Calculated properties

| Formula | Space group | Case | Theory | Remark | Indium-115 isotropic HFC constant [MHz] | Axial component of the ¹¹⁵In hyperfine tensor, (A∥ − a_iso)/2 [MHz] |
|---|---|---|---|---|---|---|
| zinc-blende InP | F-43m | oxygen-on-phosphorus substitution neighboring a hydrogen interstitial, charge +1, spin 1/2, about C3v symmetry, nucleus: In with 1 O at 2.39 Å, 3 P at 2.52 to 2.55 Å and 1 H at 2.70 Å, 2.7 Å from the atom with the most spin, mean of 3 alike | HSE06 | this charge is never the stable one; the isotropic part lacks core polarization | 27.8 | 10.4 |
| bixbyite In2O3 | Ia-3 | nitrogen-on-oxygen substitution neighboring the indium vacancy, charge +1, spin 1/2, on the In site with 6 O at a mean 2.19 Å, about C1 symmetry, nucleus: In with 6 O at 2.14 to 2.25 Å, 3.0 Å from the atom with the most spin | r2SCAN on HSE06 geometries | this charge is never the stable one; rough, as it's sensitive to the k-mesh; the isotropic part lacks core polarization | 188 | 6.26 |